Calculated properties

r2SCAN+rVV10 predicts that AgCuI2 (I-42d) has a G of 8 GPa and a Young's modulus of 23 GPa.